{"formula": "InB3O6", "sg": "C2", "xc": "r2SCAN", "formation energy [eV/atom]": -2.37}
{"formula": "Au3Lu on amorphous Al2O3", "xc": "r2SCAN", "remark": "a learned potential made the glass; this method failed a lab check: effective work function on HfO₂", "effective work function [eV]": 4.19}